crystal  case  functional  remark  mean change on doping in the bond vectors of cation layer 7, counted from the face near the dopants [angstrom]
a free-standing (100) film of 7 cation layers cut from rock salt (Fm-3m) MgO  3×3 cell, bare, doped with 1 Zn for Mg per 79 Å² cell, dopants in the second cation layer  r²SCAN+rVV10  not checked against measurements  0.00